Simulation summary

crystal  space group  case  method  remark  result
HfVGe2  P4/mmm  -  DFT (PBEsol)  not the ground state  basal-plane Drude plasma energy ħω_p 3.141 eV; Drude plasma frequency for light polarized along c 3.664 eV; (ρλ)_avg over directions 14.29 10⁻¹⁶ Ω m²; (ρλ)_ab 15.76 10⁻¹⁶ Ω m²; out-of-plane (c-axis) ρλ product 12.04 10⁻¹⁶ Ω m²; Poisson's ratio (Hill) 0.387
CaAl2Ga2  P-3m1  using the CaAl2Si2 cell parameters  DFT (r2SCAN)  doubtful  basal-plane Drude plasma energy ħω_p 5.509 eV
Ti2Mo3  R-3m  -  DFT (r2SCAN)  doubtful  basal-plane Drude plasma energy ħω_p 4.147 eV
CaGa2  R-3m  -  DFT (PBEsol)  doubtful  basal-plane Drude plasma energy ħω_p 6.419 eV